First-principles data

Calculations on neutral Cu in an interstitial position (Cu_{i}) in monoclinic AsGa2P (Pm) (24 atoms per supercell, pure elements as reference) with r²SCAN yield a formation energy of 2.30 eV. With PBEsol, we obtain for a neutral missing Al atom (VAl) (site 3 of 5) in trigonal Al10MoW (P312) (48 atoms per supercell, pure elements as reference) (remark: doubtful) a formation energy of 2.03 eV. With r2SCAN+rVV10, we obtain for a neutral missing W atom (VW) (site 1 of 2) in trigonal MoSe2Te2W (P3m1) (36 atoms per supercell, pure elements as reference) a formation energy of 3.44 eV. Calculations on a neutral Zn-on-Cd antisite (ZnCd) in trigonal CdO4Zn3 (P3m1) (32 atoms per supercell, pure elements as reference) with LDA (remark: doubtful: it includes the strain energy of another functional's geometry) yield a formation energy of -0.84 eV. Calculations on a neutral Al-on-Mo antisite (AlMo) in tetragonal AlFe2Mo (I4/mmm) (32 atoms per supercell, pure elements as reference) with SevenNet-l3i5 (machine-learned potential) (remark: doubtful) yield a formation energy of -1.01 eV. With PBEsol+D3(BJ), we obtain for a neutral Ag-on-Sn antisite in Li2AgSn (Fm-3m) (32-atom cell, from the pure elements) (remark: doubtful: it includes the strain energy of another functional's geometry) a formation energy of 0.73 eV. With rSCAN, we obtain for a neutral Sb-on-Bi antisite (SbBi) in monoclinic BiS3Sb (C2) (30 atoms per supercell, pure elements as reference) (remark: doubtful: it includes the strain energy of another functional's geometry) a formation energy of 0.30 eV. Calculations on a neutral F vacancy (next to 6 Cs) in Cs3RbF4 (Pm-3m) (32-atom cell, from the pure elements) with PBE (remark: doubtful: it includes the strain energy of another functional's geometry) yield a formation energy of 6.06 eV. With PBE, we obtain for a neutral missing P atom (VP) in orthorhombic PW (32-atom host supercell, P-rich regime) a formation energy of 3.03 eV. With LDA, we obtain for a neutral missing In atom (VIn) (10-fold site) in tetragonal InTe (I4/mcm) (32-atom host supercell, In-rich regime) (remark: doubtful: it includes the strain energy of another functional's geometry) a formation energy of 0.34 eV. Calculations on a neutral N self-interstitial (N_{i}) in trigonal Mo3N4W (P-3m1) (32 atoms per supercell, pure elements as reference) with PET-OMAD-S (machine-learned potential) yield a formation energy of 2.48 eV. With PBEsol, we obtain for a neutral missing In atom (VIn) in trigonal InN3ScY (P3m1) (24 atoms per supercell, pure elements as reference) a formation energy of 5.20 eV. With SevenNet-0 (machine-learned potential), we obtain for neutral H in an interstitial position (H_{i}) in trigonal GeO4Sn (P-3m1) (24 atoms per supercell, pure elements as reference) (remark: doubtful: it includes the strain energy of another functional's geometry) a formation energy of -0.66 eV. Calculations on a neutral missing Pt atom (VPt) in L12 CdPt3 (32-atom host supercell, Pt-rich regime) with r²SCAN yield a formation energy of 1.11 eV. With MACE-MPA-0 (machine-learned potential), we obtain for a neutral Ni self-interstitial (Ni_{i}) in rhombohedral NiRuSi2Ti2 (R-3m) (24 atoms per supercell, pure elements as reference) a formation energy of -0.65 eV. With PBEsol, we obtain for neutral H in an interstitial position (H_{i}) in tetragonal C2Sr (24-atom host supercell, C-rich regime) (remark: doubtful: it includes the strain energy of another functional's geometry) a formation energy of 0.34 eV.